compound; space group; method; result; measured
orthorhombic Bi2Se3; #62; r²SCAN shifted to the HSE06 gap with spin–orbit coupling; "refractive index at 589 nm (along a) 4.72; refractive index at 589 nm (along b) 4.95; refractive index at 589 nm (along c) 5.04"; -
ThK2I4Br2; #12; r²SCAN+rVV10 shifted to the HSE06 gap; "refractive index at 589 nm (at 24° from a) 1.94; refractive index at 589 nm (at 12° from c) 2.02; refractive index at 589 nm (along b) 2.02"; -
teschemacherite (NH4HCO3); -; r²SCAN+rVV10 shifted to the HSE06 gap; "refractive index at 589 nm (along a) 1.45; refractive index at 589 nm (along b) 1.57; refractive index at 589 nm (along c) 1.58"; refractive index 1.536 (teschemacherite, single crystal, at 589 nm, single listed index)
PuThCl6; #148; r²SCAN+rVV10 shifted to the HSE06 gap; "refractive index at 589 nm (across c) 1.91; refractive index at 589 nm (along c) 2.15"; -
Mn2NiTl2O6; #148; r²SCAN+U+rVV10 shifted to the HSE06 gap; "refractive index at 589 nm (across c) 2.76; refractive index at 589 nm (along c) 2.65"; -
Cs4Cl3F; #65; r²SCAN+rVV10 shifted to the HSE06 gap; "refractive index at 589 nm (along a) 1.60; refractive index at 589 nm (along b) 1.59; refractive index at 589 nm (along c) 1.59"; -
TiPaTlO5; #15; r²SCAN shifted to the HSE06 gap; "refractive index at 589 nm (at 8° from a) 2.06; refractive index at 589 nm (nearly perpendicular to the ab plane) 2.09; refractive index at 589 nm (along b) 2.13"; -
BaCoSe2O6; #15; r²SCAN+U shifted to the HSE06 gap; "refractive index at 589 nm (at 45° from a) 1.78; refractive index at 589 nm (at 40° from c) 1.91; refractive index at 589 nm (along b) 1.92"; -
SrPb2S3; Immm; r²SCAN+rVV10 shifted to the HSE06 gap; "refractive index at 589 nm (along a) 3.29; refractive index at 589 nm (along b) 4.00; refractive index at 589 nm (along c) 3.33"; -
La2PbBr8; #12; r²SCAN shifted to the HSE06 gap with spin–orbit coupling; "refractive index at 589 nm (at 42° from c) 2.06; refractive index at 589 nm (along b) 2.23; refractive index at 589 nm (at 42° from a) 2.24"; -
RhFeF6; #163; r²SCAN+U shifted to the HSE06 gap; "refractive index at 589 nm (across c) 1.83; refractive index at 589 nm (along c) 1.89"; -
TiF3; #15; r²SCAN+U shifted to the HSE06 gap; "refractive index at 589 nm (perpendicular to the bc plane) 1.59; refractive index at 589 nm (along b) 1.60; refractive index at 589 nm (along c) 1.63"; -